Compound, Symmetry, Functional, Remark, Energy of mixing from NbTe4 and TaTe4 in the P4/mcc structure [meV/atom]
ordered Ta0.5Nb0.5Te4, P422, PET-OMat-S (machine-learned potential), doubtful: the cell and its end members may not have kept one structure, 2.624